Simulation summary

rigid-ion Morse (force field) run on BaSrZrTiO6 (space group Pmmm), uniaxial strain ∥ [010]: -2.4% finished: E_strained − E_unstrained = 6.496 meV/atom, tension-positive uniaxial stress = -6.500 GPa